Calculated properties

Formula & Space group & Case & Theory & Remark & Average outward relaxation of the first-neighbor shell around the defect [Å] & Maximum atomic displacement in the host lattice [Å] \\
\hline
GaAl$_{5}$As$_{5}$Sb & Pm & neutral As-site vacancy (site 4 of 5), supercell size: 48 atoms & r²SCAN & - & -0.172 & 0.468 \\
H2MnAsO5 & C2/c & neutral H vacancy, 36-atom cell & PBEsol & not the ground state & 0.303 & 0.445 \\
BaHSI & P6$_{3}$mc & neutral H-site vacancy, supercell size: 32 atoms & HSE06 & - & 0.028 & 0.035 \\
BN & F-43m & neutral B vacancy, 54-atom cell & r²SCAN & - & 0.135 & 0.135 \\
HfZr3Ta2N6 & Cm & neutral Hf-on-Ta antisite (site 1 of 2), 36-atom cell & r²SCAN & - & 0.040 & 0.046 \\
KNa$_{2}$ScI$_{6}$ & R3 & neutral Na-site vacancy (site 1 of 2), supercell size: 30 atoms & r²SCAN & - & 0.022 & 2.364 \\
CdSnPAs & P1 & neutral P-site vacancy, supercell size: 32 atoms & r²SCAN & - & 0.048 & 0.455 \\
In$_{7}$P$_{3}$As$_{3}$Sb & Imm2 & neutral In-site vacancy (site 5 of 7), supercell size: 28 atoms & r²SCAN & - & -0.151 & 0.214 \\
CaYRhPd & F-43m & neutral Ca vacancy, 32-atom cell & r²SCAN & - & 0.031 & 0.155 \\
Ba$_{8}$Pd$_{3}$Cu & R$\bar{3}$m & neutral Ba-site vacancy (next to 3 Pd), supercell size: 24 atoms & r²SCAN & - & 0.055 & 0.103 \\
Pd$_{6}$Au$_{2}$Ag & C2/m & neutral Ag-site vacancy, supercell size: 36 atoms & r²SCAN & - & -0.051 & 0.077 \\
ordered La$_{3}$In$_{0.75}$Al$_{0.25}$ & P4/mmm & neutral In-site vacancy (site 2 of 2), supercell size: 32 atoms & r²SCAN & - & 0.026 & 0.077 \\